First-principles data

When a single Cu adatom on Ag(111) is calculated with r²SCAN+rVV10, the nearest-neighbour distance to Ag at the saddle point for the most facile hop is 2.46 angstrom, the adatom height at the transition state of the easiest hop, relative to the clean surface's outermost atom is 1.82 angstrom, the atoms-in-molecules (AIM) charge at the saddle point of the minimum-barrier hop is 0.05 e and the magnitude of the adatom's Hirshfeld magnetic moment (spin only) at the easiest hop's transition state is 0.00 μB.